First-principles data

crystal  symmetry  case  method  remark  result
Au3Er3Sb4  I-43d, #220  calculated at 600 K  r2SCAN meta-GGA  -  lattice thermal conductivity (kL) 0.63 W m-1 K-1; κ_lat without phonon-isotope scattering 0.65 W m-1 K-1; polycrystalline lattice thermal conductivity (100 nm grain size) 0.51 W m-1 K-1; lattice thermal diffusivity 0.37 mm²/s; volumetric specific heat at constant volume 1.73 MJ/(m³ K); heat-capacity-weighted anharmonic linewidth-to-frequency ratio in percent 3.8
VUSe3  Pnma, #62  calculated at 600 K  r2SCAN meta-GGA  -  κ_lat (a axis) 1.1 W m-1 K-1; lattice contribution to the b-axis thermal conductivity 0.93 W m-1 K-1; lattice thermal conductivity along the c axis 0.74 W m-1 K-1
Sc4MnMgS8  R3m, #160  calculated at 600 K  r2SCAN meta-GGA  -  κ_lat (a axis) 2.5 W m-1 K-1; lattice contribution to the b-axis thermal conductivity 2.5 W m-1 K-1; lattice thermal conductivity along the c axis 2.1 W m-1 K-1
ordered Mg0.5Cd0.5O  Cm, #8  calculated at 600 K  r2SCAN meta-GGA  -  κ_lat (a axis) 4.8 W m-1 K-1; lattice contribution to the b-axis thermal conductivity 9.4 W m-1 K-1; lattice thermal conductivity along the c axis 5.5 W m-1 K-1
GaAg2BSe4  I-4, #82  calculated at 300 K  r2SCAN meta-GGA  -  lattice thermal conductivity (kL) 0.67 W m-1 K-1; κ_lat without phonon-isotope scattering 0.68 W m-1 K-1; polycrystalline lattice thermal conductivity (100 nm grain size) 0.62 W m-1 K-1; lattice thermal diffusivity 0.39 mm²/s; volumetric specific heat at constant volume 1.72 MJ/(m³ K); heat-capacity-weighted anharmonic linewidth-to-frequency ratio in percent 4.9
LaNiB3O7  Cmme  at 300 K  r2SCAN+U  -  lattice thermal conductivity (kL) 11 W m-1 K-1; κ_lat without phonon-isotope scattering 11 W m-1 K-1; polycrystalline lattice thermal conductivity (100 nm grain size) 7.0 W m-1 K-1; lattice thermal diffusivity 4.2 mm²/s; volumetric specific heat at constant volume 2.63 MJ/(m³ K); heat-capacity-weighted anharmonic linewidth-to-frequency ratio in percent 1.0
PtMnNi2O8  P2/m, #10  calculated at 600 K  r2SCAN+U  metallic, and in good metals electrons carry most of the heat; the lattice part leaves out scattering by electrons, so may be too high  lattice thermal conductivity (kL) 7.8 W m-1 K-1; κ_lat without phonon-isotope scattering 7.8 W m-1 K-1; polycrystalline lattice thermal conductivity (100 nm grain size) 6.2 W m-1 K-1; lattice thermal diffusivity 2.0 mm²/s; volumetric specific heat at constant volume 3.96 MJ/(m³ K); heat-capacity-weighted anharmonic linewidth-to-frequency ratio in percent 2.4
α-tin monoxide  -  calculated at 300 K  r2SCAN+rVV10  Its ground state's k-mesh showed a gap that its calculated bands lack, so these runs had an insulator's smearing and k-points, and their numbers may be far off  κ_lat (a axis) 12 W m-1 K-1; lattice contribution to the b-axis thermal conductivity 12 W m-1 K-1; lattice thermal conductivity along the c axis 3.6 W m-1 K-1
LaCa3P3  P2_13, #198  calculated at 600 K  r2SCAN meta-GGA  -  lattice thermal conductivity (kL) 1.2 W m-1 K-1; κ_lat without phonon-isotope scattering 1.2 W m-1 K-1; polycrystalline lattice thermal conductivity (100 nm grain size) 1.1 W m-1 K-1; lattice thermal diffusivity 0.71 mm²/s; volumetric specific heat at constant volume 1.65 MJ/(m³ K); heat-capacity-weighted anharmonic linewidth-to-frequency ratio in percent 3.7
IrMnTiSi  F-43m, #216  calculated at 600 K  r2SCAN meta-GGA  -  lattice thermal conductivity (kL) 8.3 W m-1 K-1; κ_lat without phonon-isotope scattering 8.4 W m-1 K-1; polycrystalline lattice thermal conductivity (100 nm grain size) 6.2 W m-1 K-1; lattice thermal diffusivity 2.6 mm²/s; volumetric specific heat at constant volume 3.15 MJ/(m³ K); heat-capacity-weighted anharmonic linewidth-to-frequency ratio in percent 1.1
VO2  C2/c  at 600 K  r2SCAN+U  -  κ_lat (a axis) 8.0 W m-1 K-1; lattice contribution to the b-axis thermal conductivity 5.9 W m-1 K-1; lattice thermal conductivity along the c axis 7.1 W m-1 K-1
M-terbium tantalate  -  calculated at 600 K  r2SCAN meta-GGA  -  κ_lat (a axis) 3.5 W m-1 K-1; lattice contribution to the b-axis thermal conductivity 2.5 W m-1 K-1; lattice thermal conductivity along the c axis 3.5 W m-1 K-1
CsYZnSe3  Cmcm  at 300 K  r2SCAN+rVV10  -  lattice thermal conductivity (kL) 1.7 W m-1 K-1; κ_lat without phonon-isotope scattering 1.7 W m-1 K-1; polycrystalline lattice thermal conductivity (100 nm grain size) 1.3 W m-1 K-1; lattice thermal diffusivity 1.2 mm²/s; volumetric specific heat at constant volume 1.35 MJ/(m³ K); heat-capacity-weighted anharmonic linewidth-to-frequency ratio in percent 2.0
GaTeCl  Pnnm  at 300 K  r2SCAN+rVV10  -  κ_lat (a axis) 2.3 W m-1 K-1; lattice contribution to the b-axis thermal conductivity 0.80 W m-1 K-1; lattice thermal conductivity along the c axis 3.4 W m-1 K-1
AgFeC2O6  R-3, #148  calculated at 300 K  r2SCAN+U  -  κ_lat (a axis) 4.1 W m-1 K-1; lattice contribution to the b-axis thermal conductivity 4.1 W m-1 K-1; lattice thermal conductivity along the c axis 1.9 W m-1 K-1
ZrMn2Ge4O12  P4/nbm, #125  calculated at 300 K  r2SCAN+U  -  lattice thermal conductivity (kL) 4.0 W m-1 K-1; κ_lat without phonon-isotope scattering 4.1 W m-1 K-1; polycrystalline lattice thermal conductivity (100 nm grain size) 2.8 W m-1 K-1; lattice thermal diffusivity 1.6 mm²/s; volumetric specific heat at constant volume 2.53 MJ/(m³ K); heat-capacity-weighted anharmonic linewidth-to-frequency ratio in percent 2.2